HISS run on ordered TiRh2Si0.5Ge0.5 in Cmmm, no. 65, under biaxial strain of +0.75% in the (001) plane finished: theoretical band gap = 0.0 eV
DFT (r2SCAN) run on ZnGa2SiN4 in I-42m, no. 121 (remark: without LO-TO splitting) finished: top optical phonon = 813 cm⁻¹
DD-r2SCANH run on MoWS6 in P4/n finished: theoretical band gap = 2.0 eV
DFT-PBEsol run on TaHfMoRh in P4mm finished: resistivity times mean free path, ρλ (in the basal plane) = 15.13 10⁻¹⁶ Ω m², resistivity times mean free path, ρλ (along c) = 38.09 10⁻¹⁶ Ω m², Poisson's ratio (Hill average) = 0.345, longitudinal speed of sound in a polycrystal = 4.744 km/s, transverse speed of sound in a polycrystal = 2.310 km/s, elastic Debye temperature = 303.0 K
DFT-PBEsol run on BeF2 in I-42d finished: highest zone-centre vibration of the computed cell = 799.6 cm⁻¹
DFT-PBEsol run on Ge2N2O in Cmc21, +1% uniaxial strain along [010] finished: energy relative to the unstrained cell = 0.597 meV/atom, uniaxial stress, positive in tension = 1.381 GPa
MACE-MPA-0 (machine-learned potential) run on ordered W1.5Mo0.5SiC3 in P3m1, no. 156 finished: lowest optical phonon at the zone centre (negative if imaginary) = -51.89 cm⁻¹
DFT-PBEsol run on LiCaScF6 in P3, no. 143 finished: elastic constant C33 = 140.3 GPa, elastic constant C44 = 57.33 GPa, Poisson's ratio (Hill average) = 0.299, longitudinal speed of sound in a polycrystal = 6.431 km/s, transverse speed of sound in a polycrystal = 3.441 km/s, elastic Debye temperature = 522.9 K
DFT-PBEsol run on TaZn in P4/mmm, no. 123 (remark: without LO-TO splitting) finished: top optical phonon = 235 cm⁻¹
DFT (r2SCAN) run on Cu4TiSe4 in I-42m, no. 121 (remark: doubtful) finished: hole mass (harmonic mean over directions) = 1.204 m_e
DFT (r2SCAN) run on Be4Te3O in P-43m finished: lattice constant a = 5.214 Å, density = 5.094 g/cm³, mean distance to the nearest neighbour = 2.046 Å
optPBE-vdW run on MgSc2Ir in Fm-3m finished: volume = 19 Å³ per atom